DFT results

| Compound | Symmetry | Functional | Remark | Energy difference ΔE with respect to the zincblende phase [meV/atom] |
|---|---|---|---|---|
| wurtzite SiGe | P6₃mc, #186 | GFN1-xTB (tight binding) | - | 12.49 |
| AlAs | P4₂/mnm, #136 | LDA | - | 74.88 |
| hexagonal ZnTe | P6₃mc, #186 | HSE | doubtful: it includes the strain energy of another functional's geometry | 4.78 |
| NiAs-type MgSe | - | WC | doubtful: it includes the strain energy of another functional's geometry | -43.87 |